First-principles data

crystal & symmetry & functional & result \\
\hline
AgTaCl$_{6}$ & #148 & PBEsol & isotropic shear modulus μ (Hill approximation) 9.45 GPa; E$_{VRH}$ 24.00 GPa; C11 27.28 GPa; C12 8.58 GPa; C13 12.18 GPa \\
Zr$_{4}$Cu$_{3}$In & #123 & SevenNet-0 (machine-learned potential) & isotropic shear modulus μ (Hill approximation) 27.01 GPa; E$_{VRH}$ 75.19 GPa; C11 139.4 GPa; C12 94.89 GPa; C13 108.9 GPa; C33 143.0 GPa \\
AgCdGaSe$_{3}$ & #8 & PBEsol & isotropic shear modulus μ (Hill approximation) 16.43 GPa; E$_{VRH}$ 44.91 GPa; ν$_{VRH}$ 0.367; polycrystalline longitudinal sound velocity 3.702 km/s; polycrystalline shear wave velocity 1.699 km/s; θ$_{D}$^el 193.3 K \\
Sr$_{2}$Ni$_{2}$Ru$_{2}$SiGe$_{3}$ & #5 & PET-OMat-S (machine-learned potential) & isotropic shear modulus μ (Hill approximation) 48.63 GPa; E$_{VRH}$ 120.3 GPa; highest Γ-point phonon frequency of the simulation cell 396.8 cm^-1; E$_{mix}$ (ref. SrNiRuGe$_{2}$ and SrNiRuSi$_{2}$, both I$\bar{4}$m2) -0.409 meV/atom; ν$_{VRH}$ 0.237; polycrystalline longitudinal sound velocity 4.612 km/s \\